Simulation summary

When GdNi3PdIn (R3m) is calculated with SevenNet-0 (machine-learned potential) (remark: doubtful: the cell and its end members may not have kept one structure), the alloy formation enthalpy from the F-43m parent compounds GdNi<sub>4</sub>In and GdPd<sub>4</sub>In is 6.363 meV/atom.